r2SCAN meta-GGA run on tetragonal GeLaOZn in P4/nmm finished: magnetization M = 0.00 μB/atom
r2SCAN meta-GGA run on rhombohedral CoFe2Lu (0001) in R-3m finished: surface formation energy = 2.00 J/m^2
r2SCAN, against HSE06's band edges run on orthorhombic O3Sr in Aea2, Li-for-Sr substitution (Li_Sr) finished: defect acceptor level above the valence band edge = 1.70 eV, depth of the deepest CTL from the closest band edge = 1.70 eV
r2SCAN+rVV10 run on monoclinic I6Se2Sn5 in C2/m finished: magnetization M = 0.00 μB/atom
r2SCAN+D4 run on 1T-SiTe2 finished: bulk modulus B = 31 GPa
r2SCAN+rVV10 run on monoclinic GeSc2Te4 in C2/m, neutral vacancy on the Ge sublattice (V_Ge), Ge-rich finished: defect formation enthalpy ΔH_f = 0.49 eV
r2SCAN, against HSE06's band edges run on rhombohedral AlPSZn in R3m, Ag-for-Al substitution (Ag_Al) finished: depth of the deepest CTL from the closest band edge = 1.11 eV
HSE06 hybrid DFT run on orthorhombic ClLuO3Se in Pnma finished: V/N = 18.1 Å³/atom
r2SCAN+U+rVV10 run on tetragonal Ca2F6Mn in P42/mnm (remark: the magnetic order is undecided) finished: maximum magnetic moment on an individual atom = 4.27 μB, saturation magnetisation μ_0M_s = 0.44 T, energy gain of the FM state over the most stable alternative spin configuration = 0.0 meV per magnetic atom
r2SCAN meta-GGA run on orthorhombic Mo3N2 (010) in Immm finished: surface formation energy = 1.84 J/m^2
r2SCAN+rVV10 run on AgAuGa2Te2Se2 in C2 finished: magnetization M = 0.00 μB/atom
r2SCAN+rVV10 run on La2C in R-3m finished: formation enthalpy = -0.22 eV atom⁻¹
r2SCAN meta-GGA run on ScRh4Si2 in Pnma, (410) surface finished: surface formation energy = 1.93 J/m^2
r2SCAN meta-GGA run on cubic Ca2Ir2O7 in Fd-3m, neutral vacancy on the O sublattice (V_O), O-rich finished: defect formation enthalpy ΔH_f = 1.13 eV
r2SCAN meta-GGA run on monoclinic GaLi4O12PSi2Ti in Cc finished: formation enthalpy = -2.65 eV atom⁻¹
DD-RSH-CAM with spin-orbit coupling run on tetragonal ordered ZnSe0.5S0.5 in P-4m2 finished: theoretical DD-RSH-CAM direct–fundamental gap difference E_g,dir − E_g = 0.00 eV
HSE06 hybrid DFT run on diopside (CaMgO6Si2) in C2/c finished: theoretical energy band gap = 7.03 eV
r2SCAN+rVV10 run on tetragonal As4HgMgSi2 in I-42m finished: magnetization M = 0.00 μB/atom
r2SCAN meta-GGA run on triclinic CLa8O28Si8 in P1, spin polarisation off finished: V/N = 13.2 Å³/atom
r2SCAN meta-GGA run on orthorhombic N2TaY in Pnma, dilute solid solution of arsenic finished: solution energy of As on the N site = 1.54 eV, solution energy of As on the N site at saturation = 3.59 eV, misfit volume of substitutional arsenic on the nitrogen sublattice = 15.0 Å3
r2SCAN meta-GGA run on hexagonal LaPdTl in P-62m finished: density ρ = 10.12 g/cc, energy relative to competing phases = -33 meV atom⁻¹, E_coh = 4.12 eV atom⁻¹, Fermi-level density of states = 0.71 per eV per atom
r2SCAN meta-GGA run on Li2Mg2Cu in R-3m, (01-18) surface finished: work function φ = 3.35 eV
r2SCAN, against HSE06's band edges run on triclinic ordered Hf0.75Zr0.25O2 in P-1, Cl interstitial (Cl_i) finished: defect donor level below the conduction band edge = 3.69 eV, defect acceptor level above the valence band edge = 1.82 eV, depth of the deepest CTL from the closest band edge = 1.82 eV
r2SCAN+rVV10 run on tetragonal GaLa5Sn2 in I4/mcm finished: density ρ = 6.50 g/cc, energy relative to competing phases = 0 meV atom⁻¹, E_coh = 4.62 eV atom⁻¹, Fermi-level density of states = 0.83 per eV per atom
r2SCAN meta-GGA run on orthorhombic Cu2S2Se2SnZn in Fmm2 finished: V/N = 21.4 Å³/atom
r2SCAN+U run on orthorhombic Cu2NiO6Te in I212121 finished: bulk modulus B = 167 GPa
r2SCAN meta-GGA run on Mn5Fe3 in Cmmm finished: density ρ = 7.25 g/cc, energy relative to competing phases = 71 meV atom⁻¹, E_coh = 3.70 eV atom⁻¹, Fermi-level density of states = 0.54 per eV per atom
r2SCAN+D4 run on Te2O3F2 in P-1, (101) surface finished: surface formation energy = 0.39 J/m^2
r2SCAN meta-GGA run on η-OPd2Zr4 (100) finished: surface formation energy = 1.87 J/m^2
r2SCAN meta-GGA run on cubic GdInNi4 in F-43m finished: V/N = 14.4 Å³/atom
r2SCAN, against HSE06's band edges run on orthorhombic MgP2 in Pna21, Mo-for-P substitution (Mo_P) finished: defect donor level below the conduction band edge = 1.32 eV, defect acceptor level above the valence band edge = 1.59 eV, depth of the deepest CTL from the closest band edge = 0.72 eV, defect luminescence band maximum = 1.37 eV, classical capture barrier height in the configuration coordinate diagram = 2.13 eV
r2SCAN meta-GGA run on SrO2 in C2/c finished: density ρ = 4.41 g/cc, E_coh = 4.57 eV atom⁻¹; vs experiment: SrO2 (tetragonal, I4/mmm): density 4.71 g/cm³ (X-ray density)